DFT results

ordered TaPtSe<sub>2.5</sub>Te<sub>1.5</sub> (P3m1) was studied in LDA, where its density of states within about 0.4 eV of the Fermi level equals 0.440 states/eV per atom. Au3Zn13 (Amm2) was studied in HSEsol (remark: doubtful), where its density of states within about 0.4 eV of the Fermi level equals 0.241 states/eV per atom. Pt substituting for Nb in Nb3S4 (P63/m) (1 in 12) was studied in TM, where its density of states within about 0.4 eV of the Fermi level equals 0.396 states/eV per atom. Within r2SCAN, Sr<sub>2</sub>Cu<sub>2</sub>Zn (C2/m) is found to have a density of states within about 0.4 eV of the Fermi level of 0.481 states/eV per atom, a shear modulus (Hill average) of 16.66 GPa, a Young's modulus (Hill average) of 43.10 GPa, a Poisson's ratio (Hill average) of 0.294, a longitudinal speed of sound in a polycrystal of 3.396 km/s and a transverse speed of sound in a polycrystal of 1.835 km/s.